DFT-r2SCAN run on rhombohedral IrFe (R-3m) finished: largest atomic magnetic moment = 3.06 Bohr magnetons, μ0M = 0.00 T, Fermi-level spin polarization magnitude = 0.00 %, E(lowest non-FM order) − E(FM) = -119 meV per magnetic atom
r2SCAN+U run on hexagonal Rh2FeCuO5 (P-6m2) (remark: the magnetic order is undecided) finished: largest atomic magnetic moment = 3.73 Bohr magnetons, μ0M = 0.19 T, E(lowest non-FM order) − E(FM) = -287.8 meV per magnetic atom
r2SCAN+rVV10 run on tetragonal Cr2Ni2Se5 (I4/mmm) finished: largest atomic magnetic moment = 2.98 Bohr magnetons, μ0M = 0.28 T, Fermi-level spin polarization magnitude = 39 %, E(lowest non-FM order) − E(FM) = -5 meV per magnetic atom
DFT-r2SCAN run on Mg2Fe2O5 (P-3m1) finished: largest atomic magnetic moment = 3.50 Bohr magnetons, μ0M = 0.00 T, E(lowest non-FM order) − E(FM) = -297 meV per magnetic atom
DFT-r2SCAN run on tetragonal MnMg2 (P4/nmm) finished: largest atomic magnetic moment = 3.81 Bohr magnetons, μ0M = 0.00 T, Fermi-level spin polarization magnitude = 0.00 %, E(lowest non-FM order) − E(FM) = -56.4 meV per magnetic atom
DFT-r2SCAN run on monoclinic VCaO3 (P2_1) (remark: the magnetic order is undecided) finished: largest atomic magnetic moment = 0.72 Bohr magnetons, μ0M = 0.15 T, E(lowest non-FM order) − E(FM) = 0.2 meV per magnetic atom
DFT-r2SCAN run on ReSi2O6 (P-31m) finished: largest atomic magnetic moment = 1.53 Bohr magnetons, μ0M = 0.00 T, E(lowest non-FM order) − E(FM) = -35 meV per magnetic atom
DFT-r2SCAN run on MnFe2Pd (P4/nmm) finished: largest atomic magnetic moment = 4.15 Bohr magnetons, μ0M = 1.28 T, Fermi-level spin polarization magnitude = 52 %, E(lowest non-FM order) − E(FM) = -51 meV per magnetic atom